Computed values

At the DFT-PBE level, orthorhombic LuTa3B5 (#63) shows a formation energy of -0.76 eV per atom.

According to DFT-r2SCAN, tetragonal Sc2Rh5SiB2 (#127) has a formation energy of -0.97 eV per atom.